Simulation summary

HSE06 + SOC predicts that electrons as charge carriers in GaSiS3 (space group No. 162) has a thermopower S with 1e+18 carriers/cm³ at 900 K of -687 μV K⁻¹, a thermopower S with 1e+19 carriers/cm³ at 900 K of -489 μV K⁻¹, a thermopower S with 1e+20 carriers/cm³ at 900 K of -294 μV K⁻¹ and a thermopower S with 1e+21 carriers/cm³ at 900 K of -121 μV K⁻¹.
HSE06 + SOC gives holes in AsS2 (space group No. 5) a thermopower S with 1e+18 carriers/cm³ at 900 K of 705 μV K⁻¹, a thermopower S with 1e+19 carriers/cm³ at 900 K of 507 μV K⁻¹, a thermopower S with 1e+20 carriers/cm³ at 900 K of 312 μV K⁻¹ and a thermopower S with 1e+21 carriers/cm³ at 900 K of 134 μV K⁻¹.
HSE06 + SOC gives electrons as charge carriers in Ba2HfSnO6 (space group No. 225) a thermopower S with 1e+18 carriers/cm³ at 900 K of -566 μV K⁻¹, a thermopower S with 1e+19 carriers/cm³ at 900 K of -372 μV K⁻¹, a thermopower S with 1e+20 carriers/cm³ at 900 K of -209 μV K⁻¹ and a thermopower S with 1e+21 carriers/cm³ at 900 K of -97 μV K⁻¹.
HSE06 + SOC gives holes in AgPF6 (space group No. 225) (remark: The holes are so heavy that they may hop rather than move in bands, which the calculation assumes) a thermopower S with 1e+18 carriers/cm³ at 900 K of 878 μV K⁻¹, a thermopower S with 1e+19 carriers/cm³ at 900 K of 680 μV K⁻¹, a thermopower S with 1e+20 carriers/cm³ at 900 K of 481 μV K⁻¹ and a thermopower S with 1e+21 carriers/cm³ at 900 K of 281 μV K⁻¹.
r2SCAN + SOC gives electrons as charge carriers in Ag3VSe2S2 (space group No. 35) (remark: The undoped crystal's own electrons and holes change the coefficient by 10 μV/K or more up to 10¹⁸ per cm³ at 600 K and up to 10²⁰ at 900 K, and the second set's often at heavier doping and lower temperature too. Those values, of which some even have their sign reversed, hang on the gap, and on giving electrons and holes the same relaxation time. r2SCAN usually makes a gap too narrow. HSE06 gives these bands a gap of 1.57 eV; The electrons are so heavy that they may hop rather than move in bands, which the calculation assumes) a thermopower S with 1e+18 carriers/cm³ at 900 K of 403 μV K⁻¹, a thermopower S with 1e+19 carriers/cm³ at 900 K of 188 μV K⁻¹, a thermopower S with 1e+20 carriers/cm³ at 900 K of -427 μV K⁻¹ and a thermopower S with 1e+21 carriers/cm³ at 900 K of -267 μV K⁻¹.
HSE06 + SOC gives holes in CuBe2GaS4 (space group No. 121) a thermopower S with 1e+18 carriers/cm³ at 900 K of 748 μV K⁻¹, a thermopower S with 1e+19 carriers/cm³ at 900 K of 550 μV K⁻¹, a thermopower S with 1e+20 carriers/cm³ at 900 K of 355 μV K⁻¹ and a thermopower S with 1e+21 carriers/cm³ at 900 K of 180 μV K⁻¹.
r2SCAN + SOC predicts that holes in SnP2O7 (space group No. 2) (remark: The holes are so heavy that they may hop rather than move in bands, which the calculation assumes) has a thermopower S with 1e+18 carriers/cm³ at 900 K of 858 μV K⁻¹, a thermopower S with 1e+19 carriers/cm³ at 900 K of 660 μV K⁻¹, a thermopower S with 1e+20 carriers/cm³ at 900 K of 461 μV K⁻¹ and a thermopower S with 1e+21 carriers/cm³ at 900 K of 264 μV K⁻¹.
r2SCAN + SOC predicts that electrons as charge carriers in zircon-type ThGeO4 has a thermopower S with 1e+18 carriers/cm³ at 900 K of -564 μV K⁻¹, a thermopower S with 1e+19 carriers/cm³ at 900 K of -366 μV K⁻¹, a thermopower S with 1e+20 carriers/cm³ at 900 K of -181 μV K⁻¹ and a thermopower S with 1e+21 carriers/cm³ at 900 K of -56 μV K⁻¹.